Simulation summary

[LDA] alpha-MgCl2 (#166): mean electron effective mass = 0.37 m_e